Simulation summary

MnPa₆Br₁₅ (#229) by r2SCAN+U+rVV10 → nearest neighbours (Mn–Pa) 2.66 Å, nearest neighbours (Pa–Br) 2.88 Å
YCu₂As₂ (#164) by r2SCAN meta-GGA → nearest neighbours (Cu–As) 2.42 Å, nearest neighbours (Y–As) 2.90 Å
Mg₅Ir₂Cu (#55) by r2SCAN meta-GGA → nearest neighbours (Mg–Cu) 2.61 Å, nearest neighbours (Mg–Ir) 2.72 Å
LaCo₂SbAs (#129) by r2SCAN meta-GGA → nearest neighbours (Co–As) 2.37 Å, nearest neighbours (Co–Sb) 2.58 Å, nearest neighbours (La–As) 3.15 Å
Ce₂Re₃Si₅ (#128) by r2SCAN meta-GGA → nearest neighbours (Re–Si) 2.48 Å, nearest neighbours (Ce–Si) 2.90 Å
Ca₂Ni₂O₅ (#55) by r2SCAN+U → nearest neighbours (Ni–O) 1.85 Å, nearest neighbours (Ca–O) 2.38 Å
TlMnNpS4 (P21/m) by r2SCAN meta-GGA → nearest neighbours (Mn–S) 2.22 Å, nearest neighbours (Np–S) 2.73 Å, nearest neighbours (Tl–S) 3.15 Å
YbPt₃ (#221) by r2SCAN meta-GGA → nearest neighbours (Yb–Pt) 2.88 Å
Rb₂Cu₂CrS₄ (#132) by r2SCAN meta-GGA → nearest neighbours (Cr–S) 2.21 Å, nearest neighbours (Cu–S) 2.33 Å, nearest neighbours (Rb–S) 3.44 Å
Sr₂MgAu₄Sn₃ (#115) by r2SCAN meta-GGA → nearest neighbours (Au–Sn) 2.69 Å, nearest neighbours (Mg–Au) 2.76 Å, nearest neighbours (Sr–Sn) 3.52 Å
Pt3Si (C2/m) by r2SCAN meta-GGA → nearest neighbours (Pt–Si) 2.34 Å
Ti₂FeCoPt₂Al₂ (#115) by r2SCAN meta-GGA → nearest neighbours (Ti–Fe) 2.62 Å, nearest neighbours (Ti–Pt) 2.62 Å, nearest neighbours (Co–Al) 2.63 Å, nearest neighbours (Pt–Al) 2.63 Å